Calculated properties

r²SCAN gives orthorhombic IrGe (iridium germanide) in No. 62 a density ρ of 14.03 g/cm^3, an energy relative to the most stable decomposition products of -17 meV/atom, a crystal binding energy relative to isolated atoms of 5.82 eV atom⁻¹ and an electronic density of states at the Fermi level N(E$_F$) of 0.52 per eV per atom.
r2SCAN+rVV10 gives K2Mg2Si2O7 in P-31m a density ρ of 3.36 g/cm^3, an energy relative to the most stable decomposition products of -4 meV/atom and a crystal binding energy relative to isolated atoms of 5.58 eV atom⁻¹.
r2SCAN+rVV10 predicts that cubic Li-Pd-Bi compound LiPdBi in No. 216 has a density ρ of 8.58 g/cm^3, an energy relative to the most stable decomposition products of 67 meV/atom, a crystal binding energy relative to isolated atoms of 3.26 eV atom⁻¹ and an electronic density of states at the Fermi level N(E$_F$) of 0.45 per eV per atom.
r2SCAN+rVV10 predicts that rhombohedral KSn$_4$P$_3$ (potassium tin phosphide) in No. 166 has a density ρ of 4.84 g/cm^3, an energy relative to the most stable decomposition products of 110 meV/atom, a crystal binding energy relative to isolated atoms of 3.30 eV atom⁻¹ and an electronic density of states at the Fermi level N(E$_F$) of 0.20 per eV per atom.
r2SCAN+rVV10 predicts that tetragonal CN$_2$Zn in No. 122 has a density ρ of 3.42 g/cm^3, an energy relative to the most stable decomposition products of -121 meV/atom and a crystal binding energy relative to isolated atoms of 4.91 eV atom⁻¹.
r2SCAN+rVV10 predicts that rhombohedral Na$_3$O$_3$PS in No. 161 has a density ρ of 2.56 g/cm^3, an energy relative to the most stable decomposition products of -19 meV/atom and a crystal binding energy relative to isolated atoms of 4.42 eV atom⁻¹.
As measured, CsB3O5 (orthorhombic, P212121) has a density of 3.39 g/cm³ (single crystal). r²SCAN predicts that CsB3O5 in P41212 has a density ρ of 2.88 g/cm^3, an energy relative to the most stable decomposition products of 27 meV/atom and a crystal binding energy relative to isolated atoms of 6.28 eV atom⁻¹.
r²SCAN gives LaRu3B2 in P6/mmm a density ρ of 9.42 g/cm^3, an energy relative to the most stable decomposition products of 52 meV/atom and an electronic density of states at the Fermi level N(E$_F$) of 0.64 per eV per atom.
HSE06+D3 gives orthorhombic ClHgI in No. 24 a density ρ of 5.88 g/cm^3 and an energy relative to the most stable decomposition products of 41 meV/atom.
In experiments on K2Hg6S7 (P-421m), the density is 6.43 g/cm³ (X-ray density). r²SCAN gives tetragonal K$_2$Hg$_6$S$_7$ (potassium mercury sulfide) in No. 113 a density ρ of 6.27 g/cm^3, an energy relative to the most stable decomposition products of 4 meV/atom and a crystal binding energy relative to isolated atoms of 2.19 eV atom⁻¹.
r²SCAN predicts that tetragonal Li-Ag-In compound Li$_2$Ag$_5$In in No. 139 has a density ρ of 8.10 g/cm^3, a crystal binding energy relative to isolated atoms of 2.64 eV atom⁻¹ and an electronic density of states at the Fermi level N(E$_F$) of 0.237 per eV per atom.
DFT-LDA gives TaSeS in P63mc a density ρ of 8.45 g/cm^3 and an electronic density of states at the Fermi level N(E$_F$) of 0.79 per eV per atom.
r²SCAN gives orthorhombic Ca$_4$InSb (calcium indium antimonide) in No. 31 a density ρ of 3.38 g/cm^3, an energy relative to the most stable decomposition products of 21 meV/atom and a crystal binding energy relative to isolated atoms of 2.97 eV atom⁻¹.
In the lab, HgO (montroydite, orthorhombic, Pnma) shows a density of 11.14 g/cm³. optB86b-vdW predicts that cubic HgO (mercury oxide) in No. 216 has a density ρ of 9.99 g/cm^3, an energy relative to the most stable decomposition products of 165 meV/atom and an electronic density of states at the Fermi level N(E$_F$) of 0.09 per eV per atom.
r2SCAN+rVV10 gives triclinic Ga$_4$P$_4$S$_{13}$Se$_3$ in No. 1 a density ρ of 3.05 g/cm^3 and an energy relative to the most stable decomposition products of 12 meV/atom.
GGA-PBE gives NaGaSi2 in I-42d a density ρ of 3.08 g/cm^3, an energy relative to the most stable decomposition products of 39 meV/atom and a crystal binding energy relative to isolated atoms of 3.23 eV atom⁻¹.